At the TASK level, rhombohedral BaSb2AlGaO7 (space group No. 146) shows a reciprocal of the direction-averaged inverse hole effective mass of 1.768 m₀. At the DFT-LDA level, the (10-10) surface plane of trigonal Ru3Ir2Co (space group No. 164) (6.9 Å film) shows an electron work function of 4.8 eV. At the PET-OMat-S (machine-learned potential) level, ScRu2CP (space group Cmcm) shows a bulk modulus B of 186 GPa. At the HISS+SOC level, a sheet of Bi2In3SbTe9 (space group Cm) (2 layers) shows a theoretical minimum direct energy gap of 0.848 eV. According to vdW-DF-cx, the (010) surface plane of orthorhombic Ta3Mo2Rh (space group No. 65) (6.7 Å film) has a density of electronic states g(E) within roughly 0.2 eV on either side of the Fermi level of 1.013 states/eV per atom. At the rVV10 level, monoclinic Mn2SnS6 (space group No. 12) shows an enthalpy of formation of -0.6 eV per atom. At the MACE-MPA-0 (machine-learned potential) level, PtNi2Cu3 (space group Cm) shows a bulk modulus B of 165 GPa. At the r2SCAN meta-GGA level, the (110) surface plane of zircon-type YCrO4 (5.0 Å film) shows an electron affinity of 5.2 eV. At the DFT (PBEsol) level, a neutral vacancy on the hydrogen sublattice in rhombohedral LiH3N3C3O3Cl (space group No. 160) (28-atom cell, from the pure elements) shows a formation energy E_f of 3.1 eV. According to DFT (PBEsol), a neutral vacancy on the nitrogen sublattice in trigonal Zr6CN2 (space group No. 162) (27-atom cell, from the pure elements) has a formation energy E_f of 4.3 eV. According to MACE-MPA-0 (machine-learned potential), the (11-20) surface plane of trigonal Y3PdAg2 (space group No. 164) (7.5 Å film) has a surface energy γ of 0.9 J/m2. At the vdW-DF-cx level, monoclinic Au4ZnCdSi2Se8 (space group No. 6) (remark: doubtful: it includes the strain energy of another functional's geometry) shows a formation energy referenced to the Pmn21 phases of Au2CdSiSe4 and Au2ZnSiSe4 of 1.696 meV/atom. At the r2SCAN meta-GGA level, hexagonal LaGa3 (space group No. 194) shows a density of electronic states g(E) within roughly 0.4 eV on either side of the Fermi level of 0.295 states/eV per atom. According to r2SCAN meta-GGA, monoclinic Sn5Ge5Si2 (space group No. 6) has a density of electronic states g(E) within roughly 0.4 eV on either side of the Fermi level of 0.048 states/eV per atom. At the rVV10 level, rhombohedral Cu2RhI6 (space group No. 148) shows an average volume per atom of 30 Å^3/atom. According to r2SCAN+D4, the (110) surface plane of tetragonal Ag3Cu2 (space group No. 139) (7.9 Å film) has an electron work function of 4.3 eV. According to HSE06 hybrid DFT, the (0001) surface of Co3Ni (space group P63/mmc) (7.9 Å film) (remark: doubtful: it includes the strain energy of another functional's geometry) has a surface energy γ of 1.5 J/m2. According to DFT (PBEsol), a zinc dopant on a copper site in tetragonal Pd2Cu (space group No. 139) (1 in 9) has a substitution energy E_sub of -1.1 eV. At the rVV10 level, Y substituting for Hf in HfSe3 (space group P21/m) (1 in 8) shows a substitution energy E_sub of -0.4 eV. At the r2SCAN+SOC level, the (100) surface of MgLaSn (space group P4/nmm) (4.6 Å film) shows a density of electronic states g(E) within roughly 0.2 eV on either side of the Fermi level of 0.930 states/eV per atom. According to HSE06 hybrid DFT, cubic HfZrMoIr (space group No. 216) has a theoretical band gap Eg of 0.0 eV. At the PET-MAD-S 1.6 (machine-learned potential) level, Nb3V4Sn2 (space group P-3m1) shows a lowest Γ-point phonon frequency excluding acoustic modes (imaginary reported as negative) of 84.88 cm^-1. At the vdW-DF level, a (001) film of CoNi (about 8 Å thick ({10-11} on the underlying hexagonal axes), with Mn for the outermost Co) shows an electron work function of 4.7 eV. According to r2SCAN+rVV10, the (001) surface plane of monoclinic Rb2VSe5 (space group No. 5) (9.8 Å film) (remark: not the ground state) has a total magnetic moment per atom of 0.0 μ_B/atom.